* CdI2-type PdTe2: PBEsol magnetic moment per atom 0.00 μB per atom
* TiV3Co2AlB12 in Imm2: r2SCAN magnetic moment per atom 0.00 μB per atom